DFT results

## α-cristobalite SiO2(101) with 4.9 single silanols per nm², C atom (in C7H11HfO2; bonded to 3 C and Hf) of the adsorbed product of the step O-Hf(MeCp)2(OMe)* + H2O → O-Hf(MeCp)(OH)(OMe)* + MeCpH (earlier: Hf(MeCp)2Me(OMe) binds at O-H and loses Me as CH4), coverage 0.61 per nm²
r2SCAN ΔSCF on r2SCAN+rVV10 geometries results
remark: its lab check passed, but had no case like this; the product may have lower forms
C 1s BE (vs. E_vac of the adsorbate-free surface, one-point calibration to experiment): 290.66 eV